Simulation summary

C14H10 (P21) (at 2 GPa) was studied in r²SCAN+D3(BJ), where its longest distance from H to its first shell of neighbours equals 1.084 Å and its change in volume equals -11.18 %.